compound & symmetry & case & functional & remark & mean atomic volume [Å3/atom] \\
\hline
POFCl$_{2}$ & P2$_{1}$/c & under an applied pressure of 6 GPa & rVV10 & - & 16.5 \\
HfCaGeO$_{5}$ & C2/c & biaxially strained by +1% in the (001) plane & r2SCAN meta-GGA & - & 13.4 \\
Br$_{4}$ClITi$_{2}$ & Pm & - & rev-vdW-DF2 & - & 29.0 \\
ZnMgKBO$_{3}$Br$_{2}$ & R3 & - & DFT (PBEsol) & - & 22.6 \\
HfIrAgSn & I-4m2 & - & r2SCAN meta-GGA & - & 18.0 \\
Ga$_{2}$ZnCuSr & I$\bar{4}$m2 & - & vdW-DF-cx & - & 19.2 \\
MnAgO$_{2}$ & C2/m & biaxially strained by +1% in the (100) plane & r2SCAN meta-GGA & not the ground state & 12.6 \\
Ga$_{2}$ZnPd$_{2}$Y & P$\bar{3}$m1 & - & r2SCAN meta-GGA & - & 17.6 \\
Ag2SbAlS4 & I-4 & - & BEEF-vdW & - & 25.2 \\
AuTa$_{4}$ & Fmmm & - & PET-OMat-S (machine-learned potential) & - & 18.0 \\
Al$_{2}$GaNAs$_{2}$ & Cm & - & r2SCAN meta-GGA & - & 18.8 \\
ordered Cd$_{0.2}$Zn$_{0.8}$S & R3m & - & HISS & - & 20.6 \\
Ba2CaPbSe4 & P2/m & - & DFT-LDA & - & 30.0 \\
Ga$_{4}$Cu$_{2}$Sc & R$\bar{3}$m & - & r2SCAN+SOC & - & 15.7 \\
NiTa & P4/mmm & - & MS0 & - & 13.7 \\
Sn$_{3}$TaS$_{4}$Se$_{4}$ & P3m1 & - & r2SCAN+D3(BJ) & - & 24.6 \\
InTl$_{4}$Br$_{3}$I$_{2}$ & C2/m & - & DFT-LDA & - & 35.7 \\
ZnCsP & P6$_{3}$/mmc & - & HSE06 hybrid DFT & - & 28.7 \\
BeZnO2 & I-42d & +1% biaxial strain in the (100) plane & r2SCAN meta-GGA & - & 9.1 \\
PbAlRe & I4mm & - & DFT-LDA & - & 17.3 \\
ScGaN2 & Cm & - & HISS & - & 12.3 \\
ordered Hg$_{0.2}$Zn$_{0.8}$Te & R3m & under an applied pressure of 0.5 GPa & PET-OMat-S (machine-learned potential) & - & 30.6 \\
LaYCo & Immm & at 2 GPa & DFT (PBEsol) & - & 23.7 \\
CuMo$_{3}$ & Cmmm & - & r2SCAN meta-GGA & - & 14.8 \\